K₃Ce₂HoS₆ (#12); HSE06 (remark: 4f levels left out); theoretical smallest direct gap 3.03 eV
Ni₂PtS₄ (#74); r²SCAN; volume scaling exponent of the magnetic moment 4.30; bulk modulus under hydrostatic loading 102 GPa